DFT results

We ran r2SCAN+rVV10 on Hf(NEt2)4 adsorbed on bare TiN(100) (adsorbed as the whole molecule, 0.56 per square nanometre) and found that its deformation energy of the surface is 0.47 eV, its deformation energy of the adsorbate is 1.97 eV, its interaction energy (E_int) of the distorted fragments, adsorbate and surface is -4.19 eV and its Ec^nl contribution to E_ads is -1.60 eV.
When SiMe3(NMe2) adsorbed on 4H-SiC(0001), with one OH on each top Si atom (adsorbed as the whole molecule, 1.02 per square nanometre) is calculated with r2SCAN+rVV10 (remark: an idealized termination), the deformation energy of the surface is 0.14 eV, the deformation energy of the adsorbate is 0.06 eV, the interaction energy (E_int) of the distorted fragments, adsorbate and surface is -0.83 eV and the Ec^nl contribution to E_ads is -0.44 eV.
When the H adatom on hydroxylated monoclinic HfO2(001) with 7.6 bridging OH per nm² (surface concentration 0.95E14 cm-2) is calculated with r2SCAN+rVV10, the deformation energy of the surface is 1.49 eV, the interaction energy (E_int) of the distorted fragments, adsorbate and surface is -2.01 eV, the Ec^nl contribution to E_ads is -0.08 eV, the ΔZPE_ads is 0.31 eV and the highest harmonic wavenumber of the adsorbate is 3714 1/cm.
When NH2 on the 2×1 Ge(100) surface, each dimer half OH- and half H-terminated, with the OH ends all on one side of the row (adsorbed as the whole molecule, 0.78 per square nanometre) is calculated with r2SCAN+rVV10 (remark: at best metastable, as a reacted form is lower in r2SCAN+rVV10; a bond of the surface opens), the deformation energy of the surface is 1.93 eV, the deformation energy of the adsorbate is 0.01 eV, the interaction energy (E_int) of the distorted fragments, adsorbate and surface is -3.54 eV, the Ec^nl contribution to E_ads is -0.13 eV, the ΔZPE_ads is 0.19 eV and the highest harmonic wavenumber of the adsorbate is 3527 1/cm.
When AlMe2Cl adsorbed on θ-TaN(0001), with a full layer of NH in the places of the next N (adsorbed as the whole molecule, 1.12 per square nanometre) is calculated with r2SCAN+rVV10 (remark: an idealized termination), the deformation energy of the surface is 0.90 eV, the deformation energy of the adsorbate is 0.95 eV, the interaction energy (E_int) of the distorted fragments, adsorbate and surface is -3.08 eV and the Ec^nl contribution to E_ads is -0.46 eV.
When H2S on the clean SrO-terminated tetragonal SrTiO3(001) surface (adsorbed as the whole molecule, 0.83 per square nanometre) is calculated with r2SCAN+rVV10 (remark: the real surface's reconstruction is left out; at best metastable, as a reacted form is lower in r2SCAN+rVV10), the deformation energy of the surface is 0.02 eV, the deformation energy of the adsorbate is 0.01 eV, the interaction energy (E_int) of the distorted fragments, adsorbate and surface is -0.50 eV, the Ec^nl contribution to E_ads is -0.14 eV, the ΔZPE_ads is 0.07 eV and the highest harmonic wavenumber of the adsorbate is 2722 1/cm.
We ran r2SCAN+rVV10 on AlMe3 adsorbed on fluorinated α-Al2O3(0001), with 15.3 bridging F per nm² (adsorbed as the whole molecule, 0.73 per square nanometre) and found that its deformation energy of the surface is 0.02 eV, its deformation energy of the adsorbate is 0.02 eV, its interaction energy (E_int) of the distorted fragments, adsorbate and surface is -0.44 eV and its Ec^nl contribution to E_ads is -0.28 eV.
We ran r2SCAN+rVV10 on iPrOH adsorbed on amorphous SiO2 with 4.1 OH per nm² (adsorbed as the whole molecule, 0.69 per square nanometre) (remark: one small patch, and a learned potential made the glass; the surface is metastable, as it has a lower form) and found that its deformation energy of the surface is 0.10 eV, its deformation energy of the adsorbate is 0.01 eV, its interaction energy (E_int) of the distorted fragments, adsorbate and surface is -1.20 eV and its Ec^nl contribution to E_ads is -0.29 eV.
We ran r2SCAN+rVV10 on CF3 adsorbed on the clean Rh(111) surface (adsorbed as the whole molecule, 1.01 per square nanometre) and found that its deformation energy of the surface is 0.08 eV, its deformation energy of the adsorbate is 0.32 eV, its interaction energy (E_int) of the distorted fragments, adsorbate and surface is -2.82 eV, its Ec^nl contribution to E_ads is -0.26 eV, its ΔZPE_ads is 0.02 eV and its highest harmonic wavenumber of the adsorbate is 1014 1/cm.
We ran r2SCAN+rVV10 on atomic hydrogen on fluorine-terminated silicon (100) (2×1) with one fluorine per dimer atom (surface concentration 0.85E14 cm-2) (remark: a bond of the surface opens) and found that its deformation energy of the surface is 2.07 eV, its interaction energy (E_int) of the distorted fragments, adsorbate and surface is -3.53 eV, its Ec^nl contribution to E_ads is -0.05 eV, its ΔZPE_ads is 0.22 eV and its highest harmonic wavenumber of the adsorbate is 2154 1/cm.
When Cr(CO)6 adsorbate on a clean RuAl(110) substrate (adsorbed as the whole molecule, 1.00 per square nanometre) is calculated with r2SCAN+rVV10 (remark: at best metastable, as a reacted form is lower in r2SCAN+rVV10), the deformation energy of the surface is 0.63 eV, the deformation energy of the adsorbate is 5.82 eV, the interaction energy (E_int) of the distorted fragments, adsorbate and surface is -10.01 eV and the Ec^nl contribution to E_ads is -0.94 eV.
When HfCp(NMe2)3 adsorbed on bare bixbyite Y2O3(111) (adsorbed as the whole molecule, 0.52 per square nanometre) is calculated with r2SCAN+rVV10, the deformation energy of the surface is 0.99 eV, the deformation energy of the adsorbate is 2.93 eV, the interaction energy (E_int) of the distorted fragments, adsorbate and surface is -6.79 eV and the Ec^nl contribution to E_ads is -1.02 eV.